Calculated properties

compound	symmetry	system	functional	remark	result
La5Sb3	P63/mcm	Bi substituting for Sb, 1 in 12	LAK	-	D(E) averaged from about 0.4 eV below to about 0.4 eV above E$_F$ 0.931 states/eV per atom
InGaF$_6$	R$\bar{3}$	-	r²SCAN+D3(BJ)-ATM	-	heat of formation -2.87 eV per atom
PtSe2	-	Cl substituting for Se in a sheet, 4.17% Cl	r2SCAN	-	work function 4.62 eV
MgNiN	P4/mmm	-	PBEsol	-	cell parameter a 3.108 Å; unit-cell edge length c 3.540 Å; D$_{calc}$ 4.710 g/cc; mean NN distance 1.913 Å; shortest interatomic contact 1.770 Å
PdAsO$_4$	I4$_1$md	(110) facet, slab thickness = 4.6 Å	HSEsol	-	calculated E$_g$ 0.00 eV
SrLaCoH$_6$	F$\bar{4}$3m	(110) facet, slab thickness = 5.1 Å	HISS	doubtful	ionization potential (IP) 3.18 eV
SrCo$_3$Ge$_2$	P6/mmm	As-for-Ge substitution, 1 in every 12 substituted	r²SCAN+SOC	-	D(E) averaged from about 0.4 eV below to about 0.4 eV above E$_F$ 0.711 states/eV per atom
SrCaPt$_8$B$_2$	P$\bar{3}$1m	neutral vacancy on the Pt sublattice (6-fold site), 36-atom supercell	r²SCAN+D3(BJ)	-	D(E) averaged from about 0.4 eV below to about 0.4 eV above E$_F$ 0.448 states/eV per atom
CrSnO4	I-4m2	-	PBEsol	without LO-TO splitting	maximum zone-center phonon frequency (no LO-TO splitting) 791 1/cm
VHg$_2$Ga	P4/mmm	-	PET-OMat-S (machine-learned potential)	-	volume 18.5 Å³/atom
V$_7$Co	I4/mmm	-	HSE12s	-	calculated E$_g$ 0.00 eV
Nb$_2$WMoC$_4$	P3m1	(11$\bar{2}$0) facet, slab thickness = 7.4 Å	HSE06	-	calculated E$_g$ 0.00 eV
FeB	Cmcm	(100) surface, 7.1 Å film	PBEsol	-	net magnetic moment μ 0.74 μ_B/atom
YbPt$_3$	Pm$\bar{3}$m	-	PET-OMat-S (machine-learned potential)	-	bulk modulus B 175 GPa
Zn4Al3	P63/m	neutral Al-on-Zn antisite (next to 3 Al and 9 Zn), 28-atom cell, Al-rich	MS2	doubtful: it includes the strain energy of another functional's geometry	ΔE$_f$ 0.15 eV
Au$_7$Ag$_5$	C2/m	(010) facet, slab thickness = 13.0 Å	r2SCAN	-	work function 4.69 eV